DFT results

[RPBE//rev-vdW-DF2] the reaction Mo(C6H6)2(g) + 12 HCOOH(g) → Mo(s) + 24 CO(g) + 18 H2(g) (remark: this method missed its lab check, putting depositions too far uphill): reaction energy without zero-point or thermal corrections = 23.76 eV, ΔG_rxn (200 °C, each gas at 1 bar) = -0.51 eV, ΔG_rxn (300 °C, each gas at 1 bar) = -4.58 eV, ΔG_rxn (400 °C, each gas at 1 bar) = -8.67 eV
[RPBE//rev-vdW-DF2] reaction RuOF4(g) + 2 HCHO(g) → Ru(s) + CO2(g) + CO(g) + 4 HF(g) (remark: this method missed its lab check, putting depositions too far uphill): reaction energy without zero-point or thermal corrections = -4.59 eV, ΔG_rxn (200 °C, each gas at 1 bar) = -6.46 eV, ΔG_rxn (300 °C, each gas at 1 bar) = -6.85 eV, ΔG_rxn (400 °C, each gas at 1 bar) = -7.23 eV